{"formula": "tetragonal ordered Cd0.2Hg0.8S", "sg": "I-4m2, #119", "case": "(100) slab, 8.5 Å film", "xc": "MACE-MPA-0 (machine-learned potential)", "E_surf [J/m^2]": 0.18}
{"formula": "1T-RhTe2", "sg": "P-3m1", "case": "(10-10) surface, 6.8 Å film", "xc": "PBE", "remark": "doubtful: it includes the strain energy of another functional's geometry", "E_surf [J/m^2]": 0.57}
{"formula": "IrCoSi2", "sg": "P21", "case": "(001) surface, 18.5 Å film", "xc": "AM05", "remark": "doubtful: it includes the strain energy of another functional's geometry", "E_surf [J/m^2]": 1.83}
{"formula": "rock salt InAs", "sg": "Fm-3m, #225", "case": "(001) slab, 14.4 Å film", "experiment": "InAs (F-43m): surface energy = 0.43 J/m² (single crystal, (110) face, indentation)", "xc": "MACE-MPA-0 (machine-learned potential)", "E_surf [J/m^2]": 0.29}
{"formula": "tetragonal Co2NiSi6", "sg": "I4/mmm, #139", "case": "(100) slab, 7.5 Å film", "xc": "PET-OMAD-S (machine-learned potential)", "E_surf [J/m^2]": 1.83}
{"formula": "CoNi6", "sg": "C2/m", "case": "(100) surface, 14.9 Å film", "xc": "r2SCAN", "remark": "doubtful: it includes the strain energy of another functional's geometry", "E_surf [J/m^2]": 2.49}
{"formula": "tetragonal SrN2", "sg": "I4/mmm, #139", "case": "(110) slab, 13.6 Å film", "xc": "PBE", "E_surf [J/m^2]": 0.35}
{"formula": "RhAuPb4", "sg": "I422", "case": "(100) surface, 7.1 Å film", "xc": "PBEsol", "remark": "doubtful: it includes the strain energy of another functional's geometry", "E_surf [J/m^2]": 0.50}
{"formula": "tetragonal LaC2", "case": "(110) slab, 5.5 Å film", "xc": "PBEsol", "E_surf [J/m^2]": 0.66}
{"formula": "GaSb", "case": "(110) slab, 6.5 Å film", "xc": "LAK", "remark": "doubtful: it includes the strain energy of another functional's geometry", "E_surf [J/m^2]": 0.56}
{"formula": "rock salt HfN", "sg": "Fm-3m, #225", "case": "(001) slab, 13.6 Å film", "xc": "PBE", "E_surf [J/m^2]": 1.44}
{"formula": "Mg5Au", "sg": "R32", "case": "(10-10) surface, 4.6 Å film", "xc": "PBE", "E_surf [J/m^2]": 0.76}
{"formula": "Heusler MnNi2Ge", "sg": "Fm-3m, #225", "case": "(110) slab, 4.0 Å film", "xc": "LDA", "remark": "doubtful: it includes the strain energy of another functional's geometry", "E_surf [J/m^2]": 1.80}
{"formula": "tetragonal ordered MgSn0.5Si0.5N2", "sg": "I-4, #82", "case": "(100) slab, 7.1 Å film", "xc": "PET-MAD-S 1.6+D3(BJ) (machine-learned potential)", "E_surf [J/m^2]": 3.38}
{"formula": "hexagonal TaPbS2", "sg": "P6_3/mmc, #194", "case": "(11-20) slab, 6.8 Å film", "xc": "PET-OMAD-S (machine-learned potential)", "E_surf [J/m^2]": 1.08}
{"formula": "rock salt SnSe", "case": "(001) slab, 11.9 Å film", "xc": "PW91", "remark": "doubtful: it includes the strain energy of another functional's geometry", "E_surf [J/m^2]": 0.12}
{"formula": "TiO2", "sg": "Pnma", "case": "(001) surface, 4.5 Å film", "experiment": "TiO2 (rutile, P42/mnm): mean surface energy = 2.2 J/m² (calorimetry)", "xc": "PBEsol", "E_surf [J/m^2]": 0.80}
{"formula": "rhombohedral InCu3O2", "sg": "R-3m, #166", "case": "(0001) slab, 9.7 Å film", "xc": "LDA", "remark": "doubtful: it includes the strain energy of another functional's geometry", "E_surf [J/m^2]": 0.27}
{"formula": "tetragonal In2AlAs3", "sg": "I-4m2, #119", "case": "(100) slab, 6.3 Å film", "xc": "PET-OMat-S (machine-learned potential)", "E_surf [J/m^2]": 0.55}
{"formula": "β-Sn", "case": "(110) slab, 10.3 Å film", "experiment": "Sn (I41/amd): mean surface energy = 0.685 J/m² (at the melting point)", "xc": "PBEsol", "E_surf [J/m^2]": 0.63}
{"formula": "hexagonal Os", "sg": "P6_3/mmc, #194", "case": "(10-10) slab, 11.8 Å film", "xc": "r2SCAN", "remark": "doubtful: it includes the strain energy of another functional's geometry", "E_surf [J/m^2]": 3.68}
{"formula": "MgSiO3 ilmenite", "case": "(11-20) slab, 7.2 Å film", "xc": "MACE-MPA-0 (machine-learned potential)", "E_surf [J/m^2]": 1.28}
{"formula": "CoPd", "sg": "Pmmn", "case": "(100) surface, 6.6 Å film", "xc": "LDA", "remark": "doubtful: it includes the strain energy of another functional's geometry", "E_surf [J/m^2]": 2.58}
{"formula": "orthorhombic Fe2Co", "sg": "Cmme, #67", "case": "(110) slab, 5.8 Å film", "xc": "PET-OMat-S (machine-learned potential)", "E_surf [J/m^2]": 2.64}